Computed values

compound & case & theory & remark & ΔE$_{rxn}$ for passivation against H$_2$ and N$_2$ molecules at a mid-gap E$_F$ of Si (negative exothermic) [eV] & passivation reaction energy (negative if exothermic) from NH3 (Fermi level at mid-gap of Si) [eV] \\
\hline
regular Si-Si bond with added H and NH2 near the interface of nitrided SiO2 on Si(001) & 1.2 Å into the Si from interface 1 & DFT (r2SCAN) & one site in one model; a lower structure may be missing; not checked against measurements & -0.98 & 0.01 \\